Computed values

compound	space group	system	theory	result
cubic ScW2	Fd-3m	spin-orbit: if heavy	the Boltzmann equation for a metal (on r2SCAN's electron-phonon coupling, with PBEsol's spin-orbit correction)	phonon-limited resistivity at 300 K 20.92 μΩ cm; phonon-limited resistivity at 300 K along the best direction in r2SCAN, with any correction for spin-orbit coupling 20.92 μΩ cm; ratio of the highest to the lowest resistivity by direction in r2SCAN, with any correction for spin-orbit coupling 1.00; mean free path of electrons at 300 K 4.6 nm; Drude lifetime of the electrons at 300 K in r2SCAN, with any correction for spin-orbit coupling 9.9 fs; resistivity at 300 K of a square wire 8 nm wide in r2SCAN, with any correction for spin-orbit coupling 31.8 μΩ cm
rhombohedral La2Pd15Cd2	R-3m	spin-orbit: if heavy	phonons alone in r2SCAN, at 300 K	phonon-limited resistivity at 300 K 68.94 μΩ cm; mean free path of electrons at 300 K 3.8 nm
rhombohedral Ta2Fe3Ge	R-3m	-	phonons alone in PBEsol, with the spins held in order, at 300 K	phonon-limited resistivity at 300 K 139.60 μΩ cm; phonon-limited mean free path of electrons at 300 K 1.4 nm
trigonal Hf6ON2	P-31m	spin-orbit: if heavy	the Boltzmann equation for a metal (on r2SCAN's electron-phonon coupling, with PBEsol's spin-orbit correction)	phonon-limited resistivity at 300 K 45.56 μΩ cm; phonon-limited resistivity at 300 K along the best direction in r2SCAN, with any correction for spin-orbit coupling 30.38 μΩ cm; ratio of the highest to the lowest resistivity by direction in r2SCAN, with any correction for spin-orbit coupling 2.00; mean free path of electrons at 300 K in r2SCAN, with any correction for spin-orbit coupling 4.6 nm; Drude lifetime of the electrons at 300 K in r2SCAN, with any correction for spin-orbit coupling 10.0 fs; resistivity at 300 K of a square wire 8 nm wide in r2SCAN, with any correction for spin-orbit coupling 41.1 μΩ cm
hexagonal BaZn3Al2	P6/mmm	spin-orbit: if heavy	phonons alone in r2SCAN, at 300 K	phonon-limited resistivity at 300 K 22.15 μΩ cm; mean free path of electrons at 300 K in r2SCAN, with any correction for spin-orbit coupling 9.2 nm
orthorhombic Sr2Ir2Sn	Immm	spin-orbit: if heavy	the Boltzmann equation for a metal (on r2SCAN's electron-phonon coupling, with PBEsol's spin-orbit correction)	phonon-limited resistivity at 300 K 47.83 μΩ cm; phonon-limited resistivity at 300 K along the best direction in r2SCAN, with any correction for spin-orbit coupling 30.86 μΩ cm; ratio of the highest to the lowest resistivity by direction in r2SCAN, with any correction for spin-orbit coupling 5.14; mean free path of electrons at 300 K in r2SCAN, with any correction for spin-orbit coupling 5.1 nm; Drude lifetime of the electrons at 300 K in r2SCAN, with any correction for spin-orbit coupling 9.8 fs; resistivity at 300 K of a square wire 8 nm wide in r2SCAN, with any correction for spin-orbit coupling 47.2 μΩ cm
WSi	P213	spin-orbit: if heavy	the Boltzmann equation for a metal (on r2SCAN's electron-phonon coupling, with PBEsol's spin-orbit correction)	phonon-limited resistivity at 300 K 88.29 μΩ cm; phonon-limited resistivity at 300 K along the best direction in r2SCAN, with any correction for spin-orbit coupling 88.29 μΩ cm; ratio of the highest to the lowest resistivity by direction in r2SCAN, with any correction for spin-orbit coupling 1.00; mean free path of electrons at 300 K in r2SCAN, with any correction for spin-orbit coupling 1.6 nm; Drude lifetime of the electrons at 300 K in r2SCAN, with any correction for spin-orbit coupling 4.0 fs; resistivity at 300 K of a square wire 8 nm wide in r2SCAN, with any correction for spin-orbit coupling 97.1 μΩ cm
monoclinic Sc6AsS3	C2/m	spin-orbit: if heavy	phonons alone in r2SCAN, at 300 K	phonon-limited resistivity at 300 K 34.45 μΩ cm; mean free path of electrons at 300 K in r2SCAN, with any correction for spin-orbit coupling 8.7 nm
tetragonal FePd2Pt5	P4/mmm	-	phonons alone in PBEsol, with the spins held in order, at 300 K	phonon-limited resistivity at 300 K 12.23 μΩ cm; phonon-limited mean free path of electrons at 300 K 9.6 nm
rhombohedral Mn3Co4Ge	R-3m	-	phonons alone in PBEsol, with the spins held in order, at 300 K	phonon-limited resistivity at 300 K 35.50 μΩ cm; phonon-limited mean free path of electrons at 300 K 7.0 nm
orthorhombic Sc4AsS3	Cmmm	spin-orbit: if heavy	phonons alone in r2SCAN, at 300 K	phonon-limited resistivity at 300 K 27.12 μΩ cm; mean free path of electrons at 300 K in r2SCAN, with any correction for spin-orbit coupling 4.5 nm
trigonal MnCo3Ge2	P-3m1	-	phonons alone in PBEsol, with the spins held in order, at 300 K	phonon-limited resistivity at 300 K 15.99 μΩ cm; phonon-limited mean free path of electrons at 300 K 10.6 nm
orthorhombic TiGeSi	Cmcm	spin-orbit: if heavy	phonons alone in r2SCAN, at 300 K	phonon-limited resistivity at 300 K 22.91 μΩ cm; mean free path of electrons at 300 K in r2SCAN, with any correction for spin-orbit coupling 10.3 nm
monoclinic Y3Zr2N4	C2/m	spin-orbit: if heavy	phonons alone in r2SCAN, at 300 K	phonon-limited resistivity at 300 K 58.14 μΩ cm; mean free path of electrons at 300 K in r2SCAN, with any correction for spin-orbit coupling 5.7 nm
cubic Fe13Co3	Pm-3m	-	phonons alone in PBEsol, with the spins held in order, at 300 K	phonon-limited resistivity at 300 K 8.20 μΩ cm; phonon-limited mean free path of electrons at 300 K 12.5 nm
cubic Sc2N	Fd-3m	spin-orbit: if heavy	phonons alone in r2SCAN, at 300 K	phonon-limited resistivity at 300 K 41.59 μΩ cm; mean free path of electrons at 300 K in r2SCAN, with any correction for spin-orbit coupling 4.1 nm